First-principles data

Crystal	Symmetry	Case	Theory	Remark	Result
low-density a-InGaZnO4 (ρ = 5.53 g/cm³)	-	O atom (bonded to 2 Ga and 1 Zn; 3.50 Å from the defect) at an O vacancy (charge +2; the missing O was bonded to 3 In and 1 Ga; nearest metals Ga at 2.1 Å, In at 2.3 Å, In at 2.6 Å, In at 2.6 Å and Ga at 3.3 Å)	LAK on r2SCAN geometries	such values missed their lab check; a learned potential made the glass; includes a lasting rearrangement of the glass	¹⁷O quadrupolar coupling constant C_Q 5.81 MHz
quartz (silicon dioxide)	P3_221	P-O pair (P_{Si}–O_{i}), charge -1, atom: P with 5 O at 1.58 to 1.69 Å and 1 Si at 2.61 Å, part of the defect	r2SCAN ΔSCF	such values missed their lab check, which had only other elements	P 2p binding energy minus that of phosphorus substituting for silicon in charge state +1 -3.41 eV; P 2p initial-state CLS vs. P_Si (q = +1) -3.07 eV; final-state relaxation contribution to the P 2p BE shift (reference: P on the Si sublattice at charge +1) -0.34 eV